Crystal, Symmetry, Case, Method, "Near-Fermi-level density of states (DOS, window half-width ≈ 0.2 eV) [states/eV per atom]"
Ag5CuSn2, Pm, +1.6% biaxial strain in the (001) plane, PBE, 0.286